Computed values

Compound	Symmetry	Case	Theory	Remark	Result
CaNb₂O₃(PO₄)₂	C2/c	n-type carriers	r²SCAN + spin-orbit coupling	-	Seebeck coefficient at 900 K (doping 1e+18 per cm³) -780 μV/K; Seebeck coefficient at 900 K (doping 1e+19 per cm³) -582 μV/K; Seebeck coefficient at 900 K (doping 1e+20 per cm³) -384 μV/K; Seebeck coefficient at 900 K (doping 1e+21 per cm³) -188 μV/K
Ba₂CaSeO₆	Fm-3m	n-type carriers	r²SCAN + spin-orbit coupling	-	Seebeck coefficient at 900 K (doping 1e+18 per cm³) -584 μV/K; Seebeck coefficient at 900 K (doping 1e+19 per cm³) -387 μV/K; Seebeck coefficient at 900 K (doping 1e+20 per cm³) -209 μV/K; Seebeck coefficient at 900 K (doping 1e+21 per cm³) -111 μV/K
Ag2Al2GeO6	C2/m	holes	HSE06 + spin-orbit coupling	-	Seebeck coefficient at 900 K (doping 1e+18 per cm³) 757 μV/K; Seebeck coefficient at 900 K (doping 1e+19 per cm³) 558 μV/K; Seebeck coefficient at 900 K (doping 1e+20 per cm³) 360 μV/K; Seebeck coefficient at 900 K (doping 1e+21 per cm³) 164 μV/K
Cu2CdSiTeSe3	Cm	electrons	HSE06 + spin-orbit coupling	-	Seebeck coefficient at 900 K (doping 1e+18 per cm³) -414 μV/K; Seebeck coefficient at 900 K (doping 1e+19 per cm³) -231 μV/K; Seebeck coefficient at 900 K (doping 1e+20 per cm³) -117 μV/K
BaPt	P6₃/mmc	n-type carriers	r²SCAN + spin-orbit coupling	The undoped crystal's own electrons and holes change the coefficient by 10 μV/K or more up to 10²¹ per cm³ at 300 K, up to 10²¹ at 600 K and up to 10²¹ at 900 K, and the second set's often at heavier doping and lower temperature too. Those values hang on the overlap, and on giving electrons and holes the same relaxation time. HSE06 gives these bands no gap	Seebeck coefficient at 900 K (doping 1e+18 per cm³) -15 μV/K; Seebeck coefficient at 900 K (doping 1e+19 per cm³) -15 μV/K; Seebeck coefficient at 900 K (doping 1e+20 per cm³) -19 μV/K; Seebeck coefficient at 900 K (doping 1e+21 per cm³) -45 μV/K
TlYS₂	R-3m	free holes	r²SCAN + spin-orbit coupling	-	Seebeck coefficient at 900 K (doping 1e+18 per cm³) 525 μV/K; Seebeck coefficient at 900 K (doping 1e+19 per cm³) 330 μV/K; Seebeck coefficient at 900 K (doping 1e+20 per cm³) 153 μV/K
LaY₂N₃	C2/m	n-type carriers	r²SCAN + spin-orbit coupling	The undoped crystal's own electrons and holes change the coefficient by 10 μV/K or more up to 10¹⁸ per cm³ at 600 K and up to 10¹⁹ at 900 K, and the second set's often at heavier doping and lower temperature too. Those values hang on the gap, and on giving electrons and holes the same relaxation time. r2SCAN usually makes a gap too narrow. HSE06 gives these bands a gap of 1.04 eV	Seebeck coefficient at 900 K (doping 1e+18 per cm³) -214 μV/K; Seebeck coefficient at 900 K (doping 1e+19 per cm³) -327 μV/K; Seebeck coefficient at 900 K (doping 1e+20 per cm³) -206 μV/K; Seebeck coefficient at 900 K (doping 1e+21 per cm³) -67 μV/K
laurionite-type barium hydroxide iodide	-	n-type carriers	HSE06 + spin-orbit coupling	-	Seebeck coefficient at 900 K (doping 1e+18 per cm³) -600 μV/K; Seebeck coefficient at 900 K (doping 1e+19 per cm³) -404 μV/K; Seebeck coefficient at 900 K (doping 1e+20 per cm³) -224 μV/K; Seebeck coefficient at 900 K (doping 1e+21 per cm³) -87 μV/K
Ba3P4	Fdd2	electrons	r²SCAN + spin-orbit coupling	The undoped crystal's own electrons and holes change the coefficient by 10 μV/K or more up to 10¹⁸ per cm³ at 600 K and up to 10¹⁹ at 900 K, and the second set's often at heavier doping and lower temperature too. Those values hang on the gap, and on giving electrons and holes the same relaxation time. r2SCAN usually makes a gap too narrow. HSE06 gives these bands a gap of 1.09 eV	Seebeck coefficient at 900 K (doping 1e+18 per cm³) -279 μV/K; Seebeck coefficient at 900 K (doping 1e+19 per cm³) -433 μV/K; Seebeck coefficient at 900 K (doping 1e+20 per cm³) -277 μV/K; Seebeck coefficient at 900 K (doping 1e+21 per cm³) -107 μV/K
SrGaAlSe₄	P4/nbm	n-type carriers	HSE06 + spin-orbit coupling	-	Seebeck coefficient at 900 K (doping 1e+18 per cm³) -513 μV/K; Seebeck coefficient at 900 K (doping 1e+19 per cm³) -318 μV/K; Seebeck coefficient at 900 K (doping 1e+20 per cm³) -153 μV/K
HfZrO4	P21/c	electrons	HSE06 + spin-orbit coupling	-	Seebeck coefficient at 900 K (doping 1e+18 per cm³) -814 μV/K; Seebeck coefficient at 900 K (doping 1e+19 per cm³) -616 μV/K; Seebeck coefficient at 900 K (doping 1e+20 per cm³) -420 μV/K; Seebeck coefficient at 900 K (doping 1e+21 per cm³) -235 μV/K
yttrium trifluoride	P6₃/m	n-type carriers	r²SCAN + spin-orbit coupling	-	Seebeck coefficient at 900 K (doping 1e+18 per cm³) -784 μV/K; Seebeck coefficient at 900 K (doping 1e+19 per cm³) -586 μV/K; Seebeck coefficient at 900 K (doping 1e+20 per cm³) -390 μV/K; Seebeck coefficient at 900 K (doping 1e+21 per cm³) -219 μV/K
Y3CuGeSe7	P63	holes	r²SCAN + spin-orbit coupling	-	Seebeck coefficient at 900 K (doping 1e+18 per cm³) 665 μV/K; Seebeck coefficient at 900 K (doping 1e+19 per cm³) 469 μV/K; Seebeck coefficient at 900 K (doping 1e+20 per cm³) 276 μV/K; Seebeck coefficient at 900 K (doping 1e+21 per cm³) 102 μV/K
Hf2N2S	Immm	holes	r²SCAN + spin-orbit coupling	-	Seebeck coefficient at 900 K (doping 1e+18 per cm³) 627 μV/K; Seebeck coefficient at 900 K (doping 1e+19 per cm³) 429 μV/K; Seebeck coefficient at 900 K (doping 1e+20 per cm³) 235 μV/K; Seebeck coefficient at 900 K (doping 1e+21 per cm³) 71 μV/K
YSnF₇	P2₁/c	n-type carriers	HSE06 + spin-orbit coupling	-	Seebeck coefficient at 900 K (doping 1e+18 per cm³) -604 μV/K; Seebeck coefficient at 900 K (doping 1e+19 per cm³) -407 μV/K; Seebeck coefficient at 900 K (doping 1e+20 per cm³) -216 μV/K; Seebeck coefficient at 900 K (doping 1e+21 per cm³) -54 μV/K
Cs₃BP₂	C2/c	free holes	r²SCAN + spin-orbit coupling	-	Seebeck coefficient at 900 K (doping 1e+18 per cm³) 819 μV/K; Seebeck coefficient at 900 K (doping 1e+19 per cm³) 620 μV/K; Seebeck coefficient at 900 K (doping 1e+20 per cm³) 422 μV/K; Seebeck coefficient at 900 K (doping 1e+21 per cm³) 223 μV/K